At the PBE0@PBE level, antifluorite rubidium selenide (Fm-3m, #225) shows a computed VBM–CBM gap of 3.3 eV.

According to PBEsol, GaAl2As3 (Imm2) (-1.2% uniaxial strain along [100]) has a direction-averaged hole mass m<sub>h</sub> (harmonic mean) of 0.183 m_0, an E<sub>strained</sub> − E<sub>unstrained</sub> of 1.135 meV atom⁻¹ and an applied uniaxial stress (σ > 0 for tension) of -1.316 GPa.

At the GFN1-xTB (tight binding) level, α-Ga2O3 (R-3c) (+2% uniaxial strain along [0001], other dimensions held) shows an E<sub>strained</sub> − E<sub>unstrained</sub> of 2.720 meV atom⁻¹ and an applied uniaxial stress (σ > 0 for tension) of 4.103 GPa.

At the r²SCAN level, NbRu (Cmmm, #65) shows a computed VBM–CBM gap of 0.0 eV.

According to PBEsol, ilmenite-type lithium niobate (R-3, #148) (biaxially strained by +1.2% in the (10-10) plane) (remark: doubtful) has a direction-averaged hole mass m<sub>h</sub> (harmonic mean) of 1.814 m_0.

At the PET-OMat-S (machine-learned potential) level, beta-MoGe2 (I4/mmm) shows a softest optical mode frequency at q = 0 (negative if unstable) of 173.7 1/cm.

According to PBEsol, TiNbMo<sub>2</sub> (P2/m, #10) (remark: without LO-TO splitting) has a highest-frequency Γ mode without LO–TO splitting of 278 1/cm.

As measured, Al2Au (α) has a formation enthalpy of -126.4 kJ/mol. According to PBEsol, Al<sub>2</sub>Au (I4/mcm, #140) has an E<sub>f</sub> of -0.2 eV/atom.